Calculated properties

ThPtGe (F-43m) was studied in r2SCAN (remark: without LO-TO splitting), where its top optical phonon equals 153 cm⁻¹.

RaGa2Te4 (I422, no. 97) was studied in r2SCAN+rVV10 (remark: without LO-TO splitting), where its top optical phonon equals 234 cm⁻¹.

Within r2SCAN, lead metaborate (R-3, no. 148) (remark: without LO-TO splitting) is found to have a top optical phonon of 1499 cm⁻¹.

Ba2CaF6 (I4/mmm, no. 139) was studied in r2SCAN (remark: without LO-TO splitting), where its top optical phonon equals 370 cm⁻¹.

Within r2SCAN, Ho2MgTiO6 (P2_1/m, no. 11) (remark: without LO-TO splitting) is found to have a top optical phonon of 722 cm⁻¹.

PbBrCl (P4/nmm) was studied in r2SCAN+rVV10 (remark: without LO-TO splitting), where its top optical phonon equals 178 cm⁻¹.

YBi2O3Cl3 (Pmmn, no. 59) was studied in r2SCAN+D4 (remark: without LO-TO splitting), where its top optical phonon equals 506 cm⁻¹.

Within r2SCAN, GeSi2O6 (P2_1/c, no. 14) (remark: without LO-TO splitting) is found to have a top optical phonon of 1196 cm⁻¹.

Within r2SCAN, TlLuSi2O7 (C2) (remark: without LO-TO splitting) is found to have a top optical phonon of 1109 cm⁻¹.

K2Si3O7 (R-3m) was studied in r2SCAN (remark: without LO-TO splitting), where its top optical phonon equals 1106 cm⁻¹.

AgPt(CN)3 (Cc, no. 9) was studied in r2SCAN (remark: without LO-TO splitting), where its top optical phonon equals 2283 cm⁻¹.

lithium hafnate (C2/c, no. 15) was studied in HSE06 (remark: without LO-TO splitting), where its top optical phonon equals 763 cm⁻¹.

berlinite (AlPO4) (P3121) was studied in r2SCAN (remark: without LO-TO splitting), where its top optical phonon equals 1229 cm⁻¹.

NaN3 (P-6m2) was studied in r2SCAN (remark: without LO-TO splitting), where its top optical phonon equals 2204 cm⁻¹.

Within r2SCAN, Cs10Zr5AsF27 (Cm, no. 8) (remark: without LO-TO splitting) is found to have a top optical phonon of 567 cm⁻¹.

AsTeI (P3m1) was studied in r2SCAN+rVV10 (remark: without LO-TO splitting), where its top optical phonon equals 218 cm⁻¹.

Within r2SCAN, Rb2GeF6 (P-3m1) (remark: without LO-TO splitting) is found to have a top optical phonon of 603 cm⁻¹.

Within r2SCAN, potassium nitrate (R3m, no. 160) (remark: without LO-TO splitting) is found to have a top optical phonon of 1373 cm⁻¹.

alpha-NaFeO2-type SrHfN2 (R-3m, no. 166) was studied in r2SCAN (remark: without LO-TO splitting), where its top optical phonon equals 615 cm⁻¹.

Within HSE06, LiTl2YF6 (Fm-3m, no. 225) (remark: without LO-TO splitting) is found to have a top optical phonon of 469 cm⁻¹.

Within r2SCAN, NaLiV2O6 (C2/c, no. 15) (remark: without LO-TO splitting) is found to have a top optical phonon of 988 cm⁻¹.

RbAgNb2O6 (R3m, no. 160) was studied in r2SCAN (remark: without LO-TO splitting), where its top optical phonon equals 895 cm⁻¹.

Within r2SCAN, BaB2O2(OH)2 (C2/m, no. 12) (remark: without LO-TO splitting) is found to have a top optical phonon of 2802 cm⁻¹.

strontium cyanamide (I4/mcm, no. 140) was studied in r2SCAN (remark: without LO-TO splitting), where its top optical phonon equals 2024 cm⁻¹.

Within r2SCAN, sodium tetrachloroiodate (I4/mcm, no. 140) (remark: without LO-TO splitting) is found to have a top optical phonon of 276 cm⁻¹.

Within r2SCAN, BaNdGaO4 (P2_12_12_1, no. 19) (remark: without LO-TO splitting) is found to have a top optical phonon of 705 cm⁻¹.

Within r2SCAN+rVV10, BaGeSe3 (Cmc2_1, no. 36) (remark: without LO-TO splitting) is found to have a top optical phonon of 308 cm⁻¹.

Within r2SCAN, RbSrHfF7 (Cmcm) (remark: without LO-TO splitting) is found to have a top optical phonon of 587 cm⁻¹.

KVTeO6 (Pnma, no. 62) was studied in r2SCAN+rVV10 (remark: without LO-TO splitting), where its top optical phonon equals 1015 cm⁻¹.

Within r2SCAN, RbNaMg2F6 (I4mm, no. 107) (remark: without LO-TO splitting) is found to have a top optical phonon of 501 cm⁻¹.

Within r2SCAN, CaTa2N4 (Pnma, no. 62) (remark: without LO-TO splitting) is found to have a top optical phonon of 799 cm⁻¹.

CsH2F3 (C2, no. 5) was studied in r2SCAN (remark: without LO-TO splitting), where its top optical phonon equals 2588 cm⁻¹.